Simulation summary

| Formula | Space group | Method | Remark | Formation energy from the elements [eV/atom] |
|---|---|---|---|---|
| YAuO$_2$ | P6$_3$/mmc, no. 194 | DFT (LDA) | doubtful: it includes the strain energy of another functional's geometry | -2.51 |
| MgRuNiGa | F$\bar{4}$3m, no. 216 | DFT (r2SCAN) | - | -0.26 |
| TiSnGe2O8 | Immm | SevenNet-0+D3(BJ) (machine-learned potential) | - | -2.07 |
| Ni5Cu4 | I4/mmm | DFT (PBEsol) | - | 0.03 |
| MgSc$_3$Au$_2$ | P4/mmm, no. 123 | hybrid DFT (HSE06) | doubtful: it includes the strain energy of another functional's geometry | -0.59 |
| MnCoPtNi$_6$ | Cm, no. 8 | PET-OMat-S (machine-learned potential) | - | -0.07 |
| Ba$_4$In$_4$As$_3$P | Pm, no. 6 | rMS-RPBEl | doubtful: it includes the strain energy of another functional's geometry | -0.84 |
| Ba4PoI4 | C2/m | rev-vdW-DF2 | doubtful: it includes the strain energy of another functional's geometry | -1.77 |
| La$_2$YIn$_3$Se$_6$ | C2/m, no. 12 | DFT (PBEsol) | - | -1.30 |
| SrAg$_5$Se$_4$ | Immm, no. 71 | PET-OMat-S (machine-learned potential) | - | -0.43 |
| VIr$_2$ | I4$_1$/amd, no. 141 | r2SCAN+D3(BJ)-ATM | - | -0.53 |
| Hf8C4N | R-3m | DFT (LDA) | doubtful: it includes the strain energy of another functional's geometry | -1.03 |
| Ni$_2$Cu$_2$Al$_3$ | R3m, no. 160 | PET-OMat-S (machine-learned potential) | - | -0.13 |
| PtSbSe | Pmn2$_1$, no. 31 | hybrid DFT (HSE06) | doubtful: it includes the strain energy of another functional's geometry | -0.49 |
| CdHg$_2$Te$_3$ | Pmm2, no. 25 | DFT (r2SCAN) | - | -0.32 |
| Sc$_4$Ir$_2$CuAgAl$_8$ | Cm, no. 8 | SevenNet-l3i5 (machine-learned potential) | - | -0.67 |